{"compound": "Sb₂Te₃ (antimony tritelluride)", "system": "recoiling Te atom, tetradymite structure, 6 bonded Sb neighbours, 140-atom simulation cell, 0 K, lattice from r2SCAN+rVV10, PKA velocity along [0.66 -1 0.34 -0.02], misaligned 48° from the nearest bond direction, straight-line closest approach 0.9 Å to the Te atom 4.2 Å downstream, single MD trajectory after a 15.7 eV recoil", "method": "RPBE on r2SCAN geometries", "remark": "not checked against measurements", "energy stored in the relaxed damage [eV]": 3.48}
{"compound": "MoS₂ (molybdenum(IV) sulfide)", "system": "recoiling Mo atom, 2H, 6-fold S-coordinated PKA, 150 atoms, T = 0 K, r2SCAN+rVV10 lattice constants, PKA direction [-1 0.73 0.27 -0.02] at 55° to a bond, impact parameter 0.8 Å on the Mo atom 3.1 Å ahead", "method": "r2SCAN molecular dynamics", "remark": "not checked against measurements; run without spin, though a magnetic state lies lower", "energy stored in the relaxed damage (after a recoil of 42.8 eV) [eV]": 9.20}
{"compound": "Si₂N₂O (disilicon dinitride oxide)", "system": "recoiling N atom, sinoite lattice with c < b < a, 3-fold Si-coordinated site, cell size 200 atoms, temperature 0 K, [-0.17 1 -0.64] knock-on, 54° off the vector to a bonded neighbour, Si atom 1.0 Å ahead with a lateral offset of 1.4 Å, one simulation with 17.2 eV transferred to the struck atom", "method": "RPBE on r2SCAN geometries", "remark": "not checked against measurements", "energy stored in the relaxed damage [eV]": 6.64}
{"compound": "WSe₂ (tungsten(IV) selenide)", "system": "recoiling W atom, 2H polytype, 6-fold Se-coordinated, 150-atom supercell at 0 K, r2SCAN+rVV10 lattice constants, recoil along [1 -0.71 -0.29 -0.73], 24° from the nearest bond direction, impact parameter 1.0 Å to the Se atom 2.3 Å ahead, single trajectory at a 27.1 eV recoil", "method": "HSE06 on r2SCAN geometries", "remark": "not checked against measurements", "energy stored in the relaxed damage [eV]": 9.12}
{"compound": "BN (boron nitride)", "system": "recoiling N atom, hexagonal BN structure, bonded to 3 B, 192-atom cell at 0 K, at r2SCAN+rVV10's lattice, kicked about 3° off [-1010], 3° from pointing at a bonded neighbour, on a line that passes 0.1 Å from the B atom 1.4 Å ahead, one trajectory after a recoil of 88.7 eV", "method": "PBEsol on r2SCAN geometries", "remark": "not checked against measurements", "energy stored in the relaxed damage [eV]": 10.24}
{"compound": "AlF₃ (aluminum trifluoride)", "system": "recoiling Al atom, 176-atom α-AlF₃ supercell at 0 K, 6-fold F-coordinated recoil atom, direction ≈ [11-20] + 3°, 38° to the nearest bond, b = 0.2 Å for the Al atom 4.8 Å ahead, one trajectory, T_recoil = 61.6 eV", "method": "PBEsol on r2SCAN geometries", "remark": "not checked against measurements", "energy stored in the relaxed damage [eV]": 10.62}
{"compound": "InGaAs₂", "system": "recoiling In atom, CuAu-ordered ZB, knock-on atom with 4 As neighbours, 144-atom box at 0 K, recoil direction [1 0.68 -0.52], 62° off the nearest bond, undeflected path passing 1.3 Å from the As atom 4.7 Å ahead, single 10.9 eV recoil run", "method": "HSE06 on r2SCAN geometries", "remark": "not checked against measurements", "energy stored in the relaxed damage [eV]": 5.01}
{"compound": "InP", "space_group": "F-43m", "system": "recoiling P atom, bonded to 4 In, 144-atom cell at 0 K, kicked along [0.75 0.4 1], 54° from pointing at a bonded neighbour, on a line that passes 1.4 Å from the P atom 3.9 Å ahead, one trajectory after a recoil of 10.9 eV", "method": "RPBE on r2SCAN geometries", "remark": "not checked against measurements", "energy stored in the relaxed damage [eV]": 2.88}